According to vdW-DF-cx, tetragonal CaCuPN in P4/nmm, #129 has a volume of 14.1 Å³ per atom.

At the TASK level, orthorhombic Mg3STe2 in Imm2, #44 shows a theoretical smallest direct gap of 3.888 eV.

According to HSE06+D3, rhombohedral Cu2SnBr6 in R-3, #148 (pressurized to 4 GPa) has a theoretical band gap of 1.78 eV.

At the r²SCAN level, orthorhombic V5Ga in Cmmm, #65 (at the lattice parameters of V5Si) shows a mean distance to the nearest neighbour of 2.539 Å and a mean distance from the Ga site to its 14 nearest neighbours of 2.746 Å.